r²SCAN, against HSE06's band edges run on Mg2SnS4 (Pnma, orthorhombic), In-on-Sn substitution finished: donor ionisation energy (EC − ED) = 2.79 eV, acceptor transition level of the dopant relative to the valence-band maximum = 0.74 eV, trap depth of the deepest defect level, relative to the nearest band edge = 0.74 eV
r²SCAN, against HSE06's band edges run on Nd3BeAlS7 (P63), P on S's site (remark: 4f levels left out) finished: donor ionisation energy (EC − ED) = 2.10 eV, acceptor transition level of the dopant relative to the valence-band maximum = 0.86 eV, trap depth of the deepest defect level, relative to the nearest band edge = 0.86 eV
r²SCAN+rVV10, against HSE06's band edges run on 2H-MoS2 (P63/mmc), interstitial H finished: donor ionisation energy (EC − ED) = 0.48 eV, trap depth of the deepest defect level, relative to the nearest band edge = 0.48 eV, ΔE_form(H_i, q = +1) at the VBM = 1.26 eV
r²SCAN, against HSE06's band edges run on CaIn2P2 (P-6m2, hexagonal), H at an interstitial site finished: donor ionisation energy (EC − ED) = 0.38 eV, trap depth of the deepest defect level, relative to the nearest band edge = 0.37 eV, energy of the defect's acceptor level (E_VBM = 0) = 0.37 eV, ΔE_form(H_i, q = +1) at the VBM = 1.45 eV
r²SCAN, against HSE06's band edges run on HfSiO4 (I41/amd, tetragonal), N-on-O substitution finished: donor ionisation energy (EC − ED) = 5.90 eV, energy of the defect's acceptor level (E_VBM = 0) = 2.61 eV, depth of the deepest N level = 2.61 eV
r²SCAN+rVV10, against HSE06's band edges run on InAlSiTe4 (I222, orthorhombic), H at an interstitial site finished: donor ionisation energy (EC − ED) = 0.81 eV, energy of the defect's acceptor level (E_VBM = 0) = 1.02 eV, trap depth of the deepest defect level, relative to the nearest band edge = 0.78 eV, ΔE_form(H_i, q = +1) at the VBM = 0.85 eV
r²SCAN, against HSE06's band edges run on Sc2O2S (P63/mmc, hexagonal), Cr-on-Sc substitution finished: donor ionisation energy (EC − ED) = 2.95 eV, energy of the defect's acceptor level (E_VBM = 0) = 2.30 eV, trap depth of the deepest defect level, relative to the nearest band edge = 0.88 eV
r²SCAN, against HSE06's band edges run on Be3CdPo4 (I-42m), interstitial H finished: donor ionisation energy (EC − ED) = 1.28 eV, energy of the defect's acceptor level (E_VBM = 0) = 0.33 eV, trap depth of the deepest defect level, relative to the nearest band edge = 0.33 eV, ΔE_form(H_i, q = +1) at the VBM = 1.43 eV